Calculated properties

* Ruddlesden–Popper Cs<sub>2</sub>SnI<sub>4</sub>: r²SCAN+rVV10 formation energy -1.25 eV per atom
* V<sub>2</sub>Ni<sub>3</sub>Sb<sub>3</sub> in Imm2: r²SCAN+rVV10 net magnetic moment 0.00 μB per atom
* K<sub>2</sub>NiPdF<sub>6</sub> in Fm-3m: r²SCAN+U largest atomic moment 1.68 μB, magnetisation 0.00 T
* Sc3CoC4H in Immm: r²SCAN volume 9.9 Å³ per atom
* ordered Ti<sub>2</sub>Ge<sub>0.5</sub>Si<sub>0.5</sub>C in P-6m2: r²SCAN density 5.02 g/cm³, energy above competing phases 38 meV/atom, cohesive energy 6.19 eV/atom, states at Fermi level 0.38 per eV per atom
* (ClO<sub>2</sub>)OsF<sub>6</sub> in Pmmn: r²SCAN+rVV10 net magnetic moment 0.00 μB per atom
* IrTcF<sub>8</sub> in C2/c: r²SCAN net magnetic moment 0.00 μB per atom
* KGaGe in P-6m2: r²SCAN bulk modulus 34 GPa
* Ca2La3Pb3 in P63/mcm: r²SCAN volume 34.4 Å³ per atom
* TaPO<sub>2</sub>N<sub>2</sub> in Fdd2: r²SCAN+rVV10 formation energy -1.83 eV per atom
* Rb<sub>2</sub>MnF<sub>5</sub> in P4/mmm: HSE net magnetic moment 0.00 μB per atom
* chiolite Na<sub>5</sub>Al<sub>3</sub>F<sub>14</sub>: r²SCAN+rVV10 net magnetic moment 0.00 μB per atom
* CeNiGe in P6<sub>3</sub>/mmc: r²SCAN (remark: the magnetic order is undecided) net magnetic moment 0.00 μB per atom
* KCr<sub>3</sub>O<sub>8</sub> in P-3m1: r²SCAN net magnetic moment 0.00 μB per atom
* Cs<sub>2</sub>MnPdCl<sub>6</sub> in I4/mmm: r²SCAN+U+rVV10 largest atomic moment 4.30 μB, magnetisation 0.00 T, lead of parallel spins over the best other order -26 meV per magnetic atom
* ZrFeNi<sub>4</sub> in F-43m: r²SCAN net magnetic moment 0.70 μB per atom
* Ba<sub>3</sub>Dy<sub>4</sub>O<sub>9</sub> in P3: HSE (remark: 4f levels left out) calculated band gap 4.93 eV
* Ba<sub>3</sub>MnSe<sub>5</sub> in P6<sub>3</sub>/m: r²SCAN+rVV10 largest atomic moment 4.18 μB, magnetisation 0.00 T, lead of parallel spins over the best other order -84 meV per magnetic atom
* Li2MgSnS4 in Pc: r²SCAN formation energy -1.22 eV per atom
* NaNi<sub>2</sub>S<sub>2</sub> in P-3m1: r²SCAN formation energy -0.67 eV per atom
* BaZnSi<sub>2</sub>Te<sub>6</sub> in P1: HSEsol net magnetic moment 0.00 μB per atom
* K<sub>2</sub>ZrGe<sub>2</sub>O<sub>7</sub> in C2/c: r²SCAN formation energy -2.43 eV per atom
* CuAu<sub>3</sub>S<sub>2</sub> in R-3m: r²SCAN volume 23.3 Å³ per atom
* NiCoF<sub>6</sub> in P2<sub>1</sub>/c: r²SCAN+U formation energy -1.97 eV per atom